DFT results

compound  system  theory  remark  ¹⁷O quadrupolar coupling constant C<sub>Q</sub> [MHz]
monoclinic hafnium oxide  Lu<sub>Hf</sub>-Sc<sub>Hf</sub> associate, charge -1, spin 1/2, about C1 symmetry, nucleus: O with 3 Hf at 2.04 to 2.19 Å, 2.71 Å from the atom with the most spin  PBEsol on HSE06 geometries  this charge is never the stable one; the sign means little, as η is near 1  -1.52